First-principles data

At the HSE level, a Ga vacancy with 2 added H near the amorphous Al2O3/amorphous InGaZnO4 interface (2.2 Å into the a-InGaZnO4 from interface 1) (remark: one site in one model; includes a wider rearrangement of the stack; the passivant doesn't stay bonded at the defect; an unsure charge correction; not checked against measurements) shows a binding energy, positive = bound, referenced to 2 separate H interstitial atoms 4.7 Å into the amorphous InGaZnO4, at EF = EV(a-InGaZnO4) of -0.37 eV.